Simulation summary

We ran r2SCAN on ZrIrZnIn (space group F-43m) (+2% uniaxial strain along [110]) and found that its density ρ is 11.07 g/cm^3, its avg. NN distance rNN is 2.818 Å, its d_min(In–first shell) is 2.818 Å, its longest center-to-vertex distance in the In coordination polyhedron is 2.838 Å and its average transverse strain is -0.814 %.
We ran HSE06 on HfZr2PbO8 (space group I-42m, tetragonal) and found that its calculated band gap Eg is 3.59 eV.
We ran SevenNet-0 (machine-learned potential) on Sr3CaZn2 (space group P4/mmm, tetragonal) and found that its C44 is 10.15 GPa, its νH is 0.288, its longitudinal acoustic velocity (polycrystalline average) is 3.034 km/s, its transverse acoustic velocity vT in polycrystalline form is 1.655 km/s and its Debye temperature from elastic constants is 165.7 K.
We ran MACE-MPA-0 (machine-learned potential) on TiPtCuAl (space group F-43m) and found that its lowest zone-centre optic mode frequency (negative when imaginary) is 88.19 cm-1.
We ran PET-OMat-S (machine-learned potential) on TiNiGe (space group P-62m, hexagonal) and found that its C44 is 96.99 GPa, its maximum phonon frequency at Γ (simulation cell) is 300.1 cm-1, its νH is 0.300, its longitudinal acoustic velocity (polycrystalline average) is 5.900 km/s, its transverse acoustic velocity vT in polycrystalline form is 3.152 km/s and its Debye temperature from elastic constants is 435.2 K.
We ran HSE06 on In2Al2P3As (space group R3m, rhombohedral) ((0001) in-plane biaxial strain of +3%) and found that its calculated minimum direct band gap is 1.535 eV, its strain energy Es is 20.20 meV per atom and its average in-plane stress (tensile positive) is 4.374 GPa.
We ran HSE06 on Be2CdHgS4 (space group I-4, tetragonal) and found that its calculated band gap Eg is 2.90 eV.
We ran HSE06 on CdBeSSe (space group Pmn21, orthorhombic) and found that its calculated band gap Eg is 3.02 eV.
When HfPdCuSi2 (space group I-4m2, tetragonal) is calculated with vdW-DF-cx, the C33 is 269.7 GPa, the C44 is 80.04 GPa, the νH is 0.324, the longitudinal acoustic velocity (polycrystalline average) is 5.359 km/s, the transverse acoustic velocity vT in polycrystalline form is 2.736 km/s and the Debye temperature from elastic constants is 371.3 K.
When CsScS2 (space group P63/mmc, hexagonal) is calculated with HSE06, the calculated minimum direct band gap is 3.569 eV.
We ran PBEsol on Al4PAs2Sb (space group Pmm2, orthorhombic) and found that its E_form is -0.37 eV per atom.
When L12 VRh3 (-2.4% axial strain in the [001] direction) is calculated with r2SCAN, the lowest zone-centre optic mode frequency (negative when imaginary) is 127.6 cm-1.
When Pt2Cu3 (space group R-3m, rhombohedral) ((0001) in-plane biaxial strain of -2.4%) is calculated with r2SCAN, the unit-cell edge length a is 2.628 Å, the unit cell dimension c is 32.36 Å, the density ρ is 14.95 g/cm^3, the avg. NN distance rNN is 2.574 Å, the d_min(Pt–first shell) is 2.628 Å and the longest center-to-vertex distance in the Pt coordination polyhedron is 2.681 Å.
We ran SevenNet-0 (machine-learned potential) on Mg5InZn (space group P4/mmm, tetragonal) (remark: without LO-TO splitting) and found that its maximum zone-center phonon frequency (no LO-TO splitting) is 214 cm-1.
When CaAg2Ge2 (space group I4/mmm, tetragonal) (-1% axial strain in the [110] direction) is calculated with r2SCAN, the average transverse strain is 0.323 %.
When CsLi2AsBr6 (space group R-3, rhombohedral) is calculated with r2SCAN+SOC, the calculated band gap Eg is 3.31 eV.
When BaLaAuS3 (space group Cmcm) is calculated with r2SCAN, the effective mass of electrons is 1.17 m_0.
We ran HSE06 on Pt5Sn (space group C2/m, monoclinic) and found that its Debye temperature from elastic constants is 203.6 K.
We ran r2SCAN on LaPt2AgSi2 (space group P-3m1, trigonal) and found that its density ρ is 10.26 g/cm^3, its avg. NN distance rNN is 2.651 Å, its unit-cell edge length a is 4.260 Å, its unit cell dimension c is 7.140 Å and its mean Ag-site bond distance (CN = 12) is 2.813 Å.
We ran PBEsol on LuAlB2O6 (space group R-3, rhombohedral) and found that its atomic volume is 9.5 A^3/atom.
We ran HISS on Rb5AuO2Te (space group P4/mmm, tetragonal) and found that its B0 is 23 GPa.
When AlScIrPt (space group F-43m, cubic) (lattice fixed to that of MgScIrPt) is calculated with r2SCAN+rVV10, the average DOS within approximately ±0.2 eV of the Fermi level is 0.568 states/eV per atom, the average vF is 5.367 10⁵ m/s, the direction-averaged Drude plasma frequency is 5.834 eV and the orientation-averaged ρλ product is 9.500 10⁻¹⁶ Ω m².
When Zr3S4Se2 (space group Cm, monoclinic) is calculated with TASK, the calculated band gap Eg is 1.46 eV.
When GaZrN2 (space group C2/m, monoclinic) is calculated with PBEsol (remark: doubtful: the k-mesh, or the interpolation on it, may be too coarse), the maximum phonon frequency at Γ (simulation cell) is 585.9 cm-1.